{"formula": "WF₆ adsorbate on a GaN(101̄0) slab whose top Ga each carry one F and whose top N each carry one H", "case": "undissociated, 1.01 molecules/nm²", "xc": "r2SCAN+rVV10", "shortest non-bonded adsorbate W to surface H distance [Å]": 3.31, "largest change in W-F bond length on adsorption [Å]": 0.023}